{"formula": "bare Si(100), with buckled dimers (p(2×2))", "case": "one impact of a neutral 25 eV C atom, incident along the normal, on a line that passes 1.79 Å from Si at the top and 0.84 Å from Si 1.4 Å below the top, slab at 0 K", "xc": "r2SCAN+rVV10 on r2SCAN geometries", "remark": "not checked against measurements; not converged with the k-mesh; one trajectory, not a mean; too near zero to tell its sign", "permanent energy change from the C impact (relaxed slab with the C and any ejected species at rest, vs. untouched slab and free projectile) [eV]": -0.29}